[HSE06 on r²SCAN geometries (VASP)] Ge (Fd-3m), As on Ge's site at the coherent twin boundary on (111), charge 0, with its carrier, as in a heavily doped crystal, relative to its site in the bulk (remark: not checked against measurements; the cell has little or no gap): E_seg (hexagonal stacking, 1.2 Å from the fault midplane) = -0.037 eV, site energy at 2.1 Å from the fault center (cubic stacking) = -0.040 eV
[ωB97M-V//ωB97X-D3(BJ)] gas-phase dissociative ionization e⁻ + WOF4(NHMe2) → WOF3(NHMe2) + F⁺ + 2 e⁻ (remark: not checked against measurements): thermodynamic threshold energy at 0 K = 22.31 eV
[transition-state theory on r²SCAN+rVV10] OH-terminated amorphous SiO₂ (4.1 OH nm⁻²), MoF6 adsorbed on a full inhibitor layer of butylphosphonic acid (bound by BuPO3H2 + OH* → PC4H10O3* + H2O; 3.4 per nm²), 1.45 nm² supercell, gas pressure 10 Pa (remark: not checked against measurements; one patch of a glass that a learned potential made; the slab has a lower form; with estimated vibrations): log10 θ_mol,eq (fractional, non-reactive) at 400 °C = -6.1
[LAK on r²SCAN geometries] a-InGaO (In:Ga = 2:1), O atom (bonded to 3 In and 1 Ga; 3.12 Å from the defect) at an O vacancy holding one H (charge +1; as H on metal; the missing O was bonded to 2 In and 1 Ga; nearest metals Ga at 1.9 Å, In at 2.0 Å, In at 2.1 Å, Ga at 3.4 Å and In at 3.6 Å) (remark: such values missed their lab check; a learned potential made the glass): ¹⁷O quadrupolar coupling constant C_Q = -1.09 MHz
[r2SCAN meta-GGA] amorphous InGaZnO₄ with a low mass density of 4.75 g cm⁻³, Zn atom (bonded to 4 O; 3.26 Å from the defect) at an O vacancy (charge 0; the missing O was bonded to 2 In, 1 Ga and 1 Zn; nearest metals Ga at 2.0 Å, Zn at 2.5 Å, In at 2.6 Å, In at 2.9 Å and Zn at 3.3 Å) (remark: such values missed their lab check; a learned potential made the glass): ⁶⁷Zn quadrupolar coupling constant C_Q = 21.7 MHz, η (EFG) = 0.55
[r2SCAN meta-GGA] SnO₂ (P42/mnm) doped on the Sn site at an atomic ratio Ge/(Ge + Sn) = 3.12% (8.6×10²⁰ cm⁻³), periodically repeated neutral dopants, lattice constants fixed at the undoped r2SCAN values, no SOC (remark: not checked against measurements): valence-band shift ΔE_v relative to the undoped crystal, aligned at the host cores = 0.043 eV, fraction of spectral weight preserved at the valence band edge = 97 %, VBM weight on Ge = 0.0 %, ΔE_C on doping (host-core aligned) = -0.061 eV, CBM spectral weight = 99 %, Ge character at the bottom of the conduction band = 2.3 %
[RPBE on r²SCAN geometries] MoN (Pnma), solute W atoms, Δμ_i ≤ 0 and vacancy E_f ≥ 0 as the only bounds on the rich limits, no limits from other compounds (remark: the same calculation in r2SCAN missed its lab check; the perfect host can distort, which makes this less sure; this route is in doubt): activation energy for Mo-vacancy-mediated diffusion at equilibrium under Mo-rich conditions, referenced to the most stable site = 3.11 eV, equilibrium activation energy for diffusion by the Mo vacancy mechanism, relative to its most stable site (N-rich limit) = 2.67 eV
[r2SCAN meta-GGA] amorphous multicomponent oxide with In, Ga and Zn cations in a mole ratio of 3:1:2, O atom (bonded to 3 In and 1 Zn at 1.97 to 2.32 Å), melt-quench model no. 7, without defects (remark: such values missed their lab check; a learned potential made the glass): ¹⁷O quadrupolar coupling constant C_Q = -3.87 MHz, η (EFG) = 0.32
[rev-vdW-DF2] HCHO(ads) on NbSi₂(101̄2) with Si termination (remark: the surface itself rearranges): ΔZPE of adsorption = 0.1 eV, net QTAIM charge on the adsorbate = -1.18 e, adsorption-induced work function shift Δφ for a surface area of 1.53 nm² per adsorbate = -0.26 eV, highest unscaled harmonic adsorbate frequency ω_max = 2975 cm-1
[PBE0-D3(BJ)] gas-phase reaction La(Me-amd)3 → La(Me-amd)2 + Me-amd, Me-amd: N,N'-dimethylacetamidinato: d(La-N) to the leaving ligand in the reactant = 2.507 Å, summed Wiberg-Mayer bond order to the departing ligand = 0.91, QTAIM charge of the leaving ligand in the reactant = -0.73 e, vertical bond dissociation energy, electronic energy only = 469 kJ/mol
[harmonic transition-state theory on rev-vdW-DF2] reaction Ti(CH3CH(CH3)O)2* + H* → Ti(CH3CH(CH3)O)* + CH3CH(CH3)OH* on N/Ti-terminated TiN(100) (remark: this method missed its lab check on barriers): log10 of the forward rate constant in s⁻¹ at 200 °C, per site at unit coverages = -12.7, log10 of the forward rate constant in s⁻¹ at 300 °C, per site at unit coverages = -8.1, log10 of the forward rate constant in s⁻¹ at 400 °C, per site at unit coverages = -4.9, lg(k_rev/s⁻¹) at 300 °C, site-normalised, unit coverages = 10.8
[r²SCAN-D4//ωB97X-D3(BJ)] gaseous IrO3, name: iridium trioxide (remark: not checked against measurements): VEA = 2.77 eV, adiabatic electron affinity EA_ad = 3.06 eV
[BEEF-vdW on rescaled rev-vdW-DF2 geometries] substitutional Ge at a top-layer Si site of the Si-terminated NiSi₂(111) surface (remark: the same calculation in rev-vdW-DF2 missed its lab check on pure metals): substitutional formation energy E_form (Ge supplied by solid germanium, Si removed to solid silicon) = -0.19 eV, E_seg (vs. equivalent site 4.6 Å deep, negative when this site is preferred) = -0.65 eV
[PW6B95-D3(BJ)//ωB97X-D3(BJ)] gas-phase reaction RuCp2 + Si(NH2)4 → Ru(NHSi(NH2)3)Cp + CpH, second reactant: a molecular model of an amino group; surface modeled: silicon nitride (remark: not checked against measurements; the saddle lies below the separated products; another of the model's groups binds in the highest saddle, which may lie too low): enthalpy of the singlet transition state relative to the separated reactants at 298 K = 198.7 kJ/mol
[LAK on r²SCAN geometries] amorphous In2O3, In atom (bonded to 4 O; to 5 O without the defect; 3.34 Å from the defect) at an O vacancy (charge +2; the missing O was bonded to 3 In; nearest metals In at 2.1 Å, In at 2.5 Å, In at 3.3 Å, In at 3.4 Å and In at 3.5 Å) (remark: such values missed their lab check, which had only other elements; a learned potential made the glass; includes a lasting rearrangement of the glass): ¹¹⁵In nuclear quadrupole coupling constant (C_Q) = 198 MHz
[ωB97X-D3(BJ)] gaseous InEt2⁻, singlet, anion of: diethylindium: centre-to-ligand In–C distance = 2.285 Å, θ(C–In–C) = 93 deg